DFT results

## interstitially dissolved sulfur just under the stepped (211) face of rhodium, energetically most favourable site up to 2.15 Å into the slab, at 1.4 S atoms per square nanometre
r2SCAN+rVV10 on rescaled rev-vdW-DF2 geometries results
remark: the same calculation in rev-vdW-DF2 missed its lab check on pure metals; the slab may have a lower magnetic state; a host atom moved far off its site
absorption energy (S taken from gaseous H2S minus H2, negative if exothermic): -0.06 eV
energy relative to S on the surface: 2.72 eV

## subsurface interstitial Si under the N-terminated ε-TaN(10-11) surface, 1.2 Si atoms/nm², most stable site 2.15 to 4.3 Å deep
BEEF-vdW on rescaled rev-vdW-DF2 geometries results
remark: the same calculation in rev-vdW-DF2 missed its lab check on pure metals; a host atom moved far off its site; metastable, as a structure with a displaced host atom lies over 1 eV lower
absorption energy (Si taken from solid Si, negative if exothermic): 7.47 eV
energy relative to Si on the surface: 7.78 eV